Computed values

[r2SCAN meta-GGA] a-InGaZnO (In:Ga:Zn = 10:1:1), In atom (bonded to 7 O; 3.99 Å from the defect) at interstitial H (charge +1; as a hydroxyl; nearest metals Zn at 2.2 Å, In at 2.6 Å, In at 2.7 Å, In at 2.8 Å and In at 2.9 Å) (remark: such values missed their lab check, which had only other elements; a learned potential made the glass): ¹¹⁵In NQCC (C_Q) = -116 MHz, η (EFG) = 0.65
[r2SCAN ΔSCF on r2SCAN+rVV10 geometries] pristine Rh(111), C atom (in C8H10O2Ru; bonded to 3 C and Ru; one of 2 alike) of the adsorbed product of the step Ru(dmbd)(CO)3 → Ru(dmbd)(CO)2* + CO* (dmbd = 2,3-dimethylbutadiene), at a coverage of 1.01/nm² (remark: not checked against measurements; the product may have lower forms): initial-state part of the C 1s shift (relative to C bonded to 3 C and Ru in gaseous Ru(dmbd)(CO)3, after adding the adsorbate-free surface's work function) = 0.49 eV